Calculated properties

With rev-vdW-DF2, we obtain for Li_i^{0} in VWS4 [P-6m2, #187] (24-atom host supercell) a net spin moment of the cell of 0.001 μB and a largest spin moment on one atom of 0.000 μB. With DFT-LDA, we obtain for a (100)-oriented film of NbAsP (≈8-Å-thick layer, indices in the ordered crystal's lattice basis) a density of states within about 0.2 eV of the Fermi level of 0.415 states/eV per atom. With r2SCAN meta-GGA, we obtain for Lu3YO6 [Cm, #8] a mean electronic relative permittivity of 4.197 and a long-wavelength refractive index (mean over directions) of 2.049. With DFT (PBE), we obtain for an isolated sheet of Sn4SO3 (remark: doubtful) an ionization potential of 5.16 eV. With DFT (PBEsol), we obtain for a (110)-oriented ordered RuGa0.5Al0.5 surface [P4/mmm, #123] (8.4-Å-thick slab) a surface energy of 2.26 J/m². Calculations on ordered Sc0.5Al0.5N [R-3m, #166] with HSE06 hybrid DFT yield a calculated band gap of 1.95 eV. With r2SCAN meta-GGA, we obtain for an isolated sheet of ZnSiCl6 an electron affinity of 3.48 eV. With DFT (PBEsol), we obtain for a (11-20)-oriented WTiN2 surface [P-6m2, #187] (4.3-Å-thick slab) a mean distance to the nearest neighbour of 2.033 Å, a distance between the film's outermost nuclei of 2.690 Å and a shortest distance between two atoms of 1.991 Å. Calculations on the (100) surface of In5P4As [I-4m2] (4.2 Å film) with r2SCAN meta-GGA (remark: doubtful: it includes the strain energy of another functional's geometry) yield a surface energy of 0.55 J/m². With PET-MAD-S 1.6 (machine-learned potential), we obtain for HfGe2Si3N8 [Cm, #8] (remark: doubtful: the cell and its end members may not have kept one structure) an energy of mixing from Ge3Si3N8 and Hf3Si3N8 in the Imm2 structure of 72.23 meV/atom. With DFT (PBEsol), we obtain for a (010)-oriented nickel monosilicide surface [Pmmn, #59] (13.1-Å-thick slab) a density of states within about 0.2 eV of the Fermi level of 0.317 states/eV per atom. With DFT (PBEsol), we obtain for a (010)-oriented HgCd5Se3Te3 surface [Cm, #8] (6.7-Å-thick slab) an electron affinity of 4.09 eV. With PET-OMat-S (machine-learned potential), we obtain for a (010)-oriented GaAgCa2 surface [Amm2, #38] (4.1-Å-thick slab) a surface energy of 0.60 J/m². With HSE06 hybrid DFT, we obtain for a sheet of Bi2Te3 [R-3m] (1 layer) an electron affinity of 4.25 eV. Measurements on Bi2Te3 (R-3m) find an electron affinity of 5.2 eV. With DFT (PBE), we obtain for Au_K^{0} in potassium tetrafluoroaurate(III) [I4/mcm, #140] (24-atom host supercell) a mean outward shift of the defect site's first shell of neighbours of -0.115 Å and a largest shift of a host atom of 0.160 Å. With vdW-DF2, we obtain for V_Mn^{0} in sodium manganese(III) oxide [P2/c, #13] (32-atom simulation cell, with respect to the elemental phases) (remark: doubtful: it includes the strain energy of another functional's geometry) a defect formation energy of 4.79 eV. With DFT (PBEsol), we obtain for the (010) surface of SrScSn2Si2 [Amm2] (8.5 Å film) a surface energy of 0.64 J/m². Calculations on a (110)-oriented chalcopyrite copper indium selenide surface [I-42d, #122] (4.1-Å-thick slab) with HSEsol yield a calculated band gap of 2.12 eV. In experiments on bulk CuInSe2 (chalcopyrite, I-42d), the band gap is 1.0 eV (direct). Calculations on PbSn2Ge8Si3 [Cm, #8] with r2SCAN meta-GGA (remark: doubtful: it includes the strain energy of another functional's geometry) yield an energy of mixing from Sn3Ge8Si3 and Pb3Ge8Si3 in the Cm structure of 2.695 meV/atom. With PBE+D3(BJ), we obtain for Br_Se in ordered GaSe0.25S0.75 [P3m1, #156] (-2.4% (0001) epitaxial strain, dopant fraction 1/4) a lattice constant a of 3.546 Å, a lattice constant c of 15.79 Å, a mean distance from the doped site to its 3 nearest neighbours of 2.657 Å and a change in volume per atom of -0.243 %. With DFT (PBE), we obtain for a (11-20)-oriented MoTiN2 surface [P-6m2, #187] (8.5-Å-thick slab) (remark: doubtful: it includes the strain energy of another functional's geometry) a surface energy of 2.55 J/m². With DFT-LDA, we obtain for Hf2ZrS3Se3 [P3m1] (remark: doubtful: it includes the strain energy of another functional's geometry) an energy of formation of -1.51 eV per atom. With r2SCAN+D3(BJ), we obtain for ZrTiP2Cl2 [Pm] (remark: doubtful) a hole mass (harmonic mean over directions) of 1.190 m_e. Calculations on an isolated sheet of BiSnSbTe4 [R3m, #160] (1-layer slab) with DFT-LDA yield a calculated smallest direct gap of 0.905 eV. Calculations on IrTi2ZrHf4Si8 [Pm, #6] with DFT (PBEsol) yield a volume of 15.8 Å³ per atom. Calculations on C_N (site 1 of 2) in β-trisilicon tetranitride (1/24 substitution) with r2SCAN meta-GGA yield a net spin moment of the cell of 1 μB and a largest spin moment on one atom of 0.405 μB. With DFT (PBEsol), we obtain for a (0001)-oriented film of titanium (about 9 Å thick, with silver in place of the outermost titanium) a density of states within about 0.2 eV of the Fermi level of 1.068 states/eV per atom. Calculations on an isolated sheet of GaInSeTe [P3m1, #156] (2L) with PBE+D3(BJ) yield a mean distance to the nearest neighbour of 2.643 Å, a height between the outermost atoms of 13.69 Å and a mean spacing of the layers of 8.594 Å. Calculations on Ge3Si2C [P3m1, #156] with r2SCAN meta-GGA yield a lattice constant a of 3.718 Å and a lattice constant c of 9.176 Å. Calculations on Ge3Si6C [Cm, #8] with DFT (PBEsol) yield a calculated gap between filled and empty levels of 0.000 eV. With DFT (PBE), we obtain for ordered Cs0.25K0.75Cl [R-3m, #166] a lowest optical phonon at the zone centre (negative if imaginary) of 43.04 cm⁻¹. With DFT (PBEsol), we obtain for a (100)-oriented ordered CoGe0.4Si0.6 surface [C2/m, #12] (6.0-Å-thick slab) a density of states within about 0.2 eV of the Fermi level of 0.590 states/eV per atom.